DFT results

Within optB88-vdW, the HfZrSn(100) surface in #62 (11.7 Å film) (remark: doubtful: it includes the strain energy of another functional's geometry) is found to have a surface energy of 1.68 J m⁻². The point defect Mg<sub>Zn</sub> in Hf<sub>4</sub>ZnN<sub>3</sub> in #194 (1 in 6) was studied in SevenNet-l3i5 (machine-learned potential), where its substitution energy equals 0.52 eV. Within DFT-LDA, the (100) surface of LaCoPO in P4/nmm (3.9 Å film) (remark: doubtful: it includes the strain energy of another functional's geometry) is found to have a surface energy of 1.20 J m⁻². The point defect N<sub>O</sub> (site 6 of 8) in MgCd<sub>2</sub>ZnO<sub>4</sub> in #8 (6.25% N) was studied in DFT-LDA, where its total spin moment per cell equals 1 Bohr magnetons and its largest single-site spin moment (m<sub>max</sub>) equals 0.745 Bohr magnetons. A substitutional vanadium impurity at the Ta site in AlB2-type tantalum diboride (1 in 8) was studied in WC, where its density of states within about 0.4 eV of the Fermi energy equals 0.327 states/eV per atom. Within HSE06 hybrid DFT, the ilmenite-type sodium manganese trichloride(10-11) surface (5.4 Å film) is found to have an average nearest-neighbour interatomic distance of 2.471 Å, an extent of the slab's atomic coordinates along the surface normal of 4.478 Å and a minimum interatomic distance of 2.358 Å. The point defect Cd<sub>Hg</sub> (site 2 of 2) in Hg<sub>2</sub>Zn<sub>3</sub>Se<sub>4</sub>Te in #8 (1 in 6) was studied in r2SCAN+SOC (remark: doubtful: it includes the strain energy of another functional's geometry), where its substitution energy equals -0.96 eV. Within r2SCAN meta-GGA, the InCdTiCl<sub>6</sub>(11-20) surface in #149 (9.9 Å film) is found to have a largest single-site spin moment (m<sub>max</sub>) of 0.866 Bohr magnetons. In<sub>4</sub>Sn<sub>4</sub>BiSb<sub>3</sub> in #215 was studied in HSE06 hybrid DFT (remark: doubtful: it includes the strain energy of another functional's geometry), where its excess enthalpy over a mechanical mixture of F-43m InSnBi and F-43m InSnSb equals -1.469 meV per atom. The point defect Pd<sub>Ni</sub> in Mo<sub>3</sub>Ni in #223 (1 in 8) was studied in r2SCAN meta-GGA, where its substitution energy equals 0.20 eV. Within HSE06 hybrid DFT, Mo15SiSb11 in Cm is found to have a density of states within about 0.4 eV of the Fermi energy of 0.407 states/eV per atom. The neutral point defect V<sub>S</sub> (next to 1 Ag and 3 Ti) in Ti<sub>3</sub>Ag<sub>3</sub>S<sub>8</sub> in #166 (28-atom cell) was studied in GAM (remark: doubtful: the average over energy may be far from the value at the Fermi level itself, and can even change the other way), where its density of states within about 0.4 eV of the Fermi energy equals 0.490 states/eV per atom. In2Te5(II) in C2/c was studied in rVV10, where its formation energy per atom equals -0.19 eV atom⁻¹. As measured, In2Te5 (phase not stated) has a formation enthalpy of -175.3 kJ/mol (298.15 K). Within HSE06 hybrid DFT, the (010) surface of Ag2MnCr2S6 in C2/m (10.2 Å film) is found to have a magnetic moment of 0.82 μB per atom. PtI<sub>2</sub>Br in #15 was studied in DFT (PBEsol), where its volume equals 30.8 A^3/atom. Nb<sub>8</sub>FeCo<sub>7</sub>Si<sub>8</sub> in #115 (far pair) was studied in GAM (remark: doubtful: it includes the strain energy of another functional's geometry), where its pairwise interaction energy ΔE<sub>int</sub> (positive = repulsive) equals -0.042 eV. Within SOGGA11, the point defect Mn<sub>Fe</sub> (site 3 of 4) in Fe<sub>13</sub>Si<sub>3</sub> in #221 (1 in 26) is found to have a density of states within about 0.4 eV of the Fermi energy of 1.071 states/eV per atom, a spin polarization near the Fermi level of 33.98 %, a total spin moment per cell of 39.62 Bohr magnetons and a largest single-site spin moment (m<sub>max</sub>) of 2.338 Bohr magnetons. the MgCd<sub>4</sub>S<sub>3</sub>Te<sub>2</sub>(100) surface in #119 (8.6 Å film) was studied in HSE06 hybrid DFT, where its computed energy gap equals 2.10 eV. Within HSE06 hybrid DFT, the neutral point defect V<sub>Na</sub> (site 1 of 2) in Na<sub>2</sub>CdGeSe<sub>4</sub> in #82 (32-atom cell, from the pure elements) (remark: doubtful: it includes the strain energy of another functional's geometry) is found to have a formation energy E<sub>f</sub> of 3.32 eV. ZrRh in #63 was studied in optPBE-vdW, where its density of states within about 0.4 eV of the Fermi energy equals 0.612 states/eV per atom. Within DFT (PBEsol), a (10-11) slab of Cr<sub>2</sub>Pd<sub>2</sub>C (about 7 Å thick (on the ordered crystal's own axes), with Fe for the outermost Cr) is found to have a magnetic moment of 0.37 μB per atom. La2LuNbO7 in Ama2 was studied in r2SCAN meta-GGA, where its volume equals 14.1 A^3/atom. Within rSCAN, K<sub>2</sub>HfH<sub>2</sub>F<sub>4</sub> in #38 (remark: doubtful: it includes the strain energy of another functional's geometry) is found to have a formation energy per atom of -2.58 eV atom⁻¹. The point defect Ga<sub>Zn</sub> in CaAu<sub>2</sub>AgZn<sub>2</sub> in #164 (1 in 12) was studied in r2SCAN meta-GGA, where its unit-cell edge length a equals 4.472 Å, its lattice constant c equals 6.589 Å, its average bond length at the dopant site (7 nearest neighbors) equals 2.833 Å and its per-atom volume change ΔV/V<sub>0</sub> equals -0.552 %. Within DFT (PBEsol), CaAgCuSi<sub>2</sub> in #119 is found to have an elastic tensor component C<sub>33</sub> of 181.6 GPa, an elastic tensor component C<sub>44</sub> of 55.33 GPa, a Poisson's ratio (Hill) of 0.276, a longitudinal wave speed c<sub>L</sub> in a polycrystal of 5.612 km s⁻¹, a speed of sound (shear waves, polycrystal) of 3.120 km s⁻¹ and an elastic Debye temperature θ<sub>D</sub> of 401.0 K. Within DFT (PBEsol), the (100) surface of GaAl4As4Sb in I-4m2 (8.2 Å film) is found to have a surface energy of 0.72 J m⁻². the GeSiO<sub>4</sub>(001) surface in #113 (11.2 Å film) was studied in revTPSS (remark: doubtful: it includes the strain energy of another functional's geometry), where its surface energy equals 2.57 J m⁻². Within HSE06 hybrid DFT, the W<sub>5</sub>RuIr<sub>4</sub>(101) surface in #123 (10.9 Å film) is found to have a work function of 4.52 eV. A nanosheet of WMoS<sub>3</sub>Te in #6 (2 layers) was studied in r2SCAN+rVV10, where its electron effective mass m* equals 0.60 m0. Within r2SCAN meta-GGA, ScZr2N3 in P-3m1 is found to have a formation energy per atom of -2.05 eV atom⁻¹. Within HSE06 hybrid DFT, Se substituting for O (site 1 of 3) in K4V2O7 in C2/m (14.3% Se) (remark: doubtful) is found to have a unit-cell edge length a of 10.30 Å. ditin trioxide in #12 was studied in r2SCAN+D3(BJ), where its unit-cell edge length a equals 14.60 Å, its length of lattice vector b equals 3.213 Å, its lattice constant c equals 7.920 Å, its ρ<sub>calc</sub> equals 6.005 g/cc, its average nearest-neighbour interatomic distance equals 2.072 Å and its lattice parameter β (conventional cell) equals 121.8 deg.